Formula & Method & Remark & Result \\
\hline
Cmc21 Gd3GaO6(110) on C2/c Ta2O5(100) & r2SCAN+rVV10 with HSE06 band edges & 4f levels left out & valence-band edge of Gd$_3$GaO$_6$ above that of Ta$_2$O$_5$ 1.23 eV; conduction-band edge of Gd$_3$GaO$_6$ above that of Ta$_2$O$_5$ 1.87 eV \\
Ibam Ba$_2$ZnAs$_2$ (010)/P2/c ScNbO$_4$ (11$\bar{1}$) & r2SCAN+rVV10 with HSE06 band edges & - & valence-band edge of Ba$_2$ZnAs$_2$ above that of ScNbO$_4$ 3.85 eV; conduction-band edge of Ba$_2$ZnAs$_2$ above that of ScNbO$_4$ -0.17 eV \\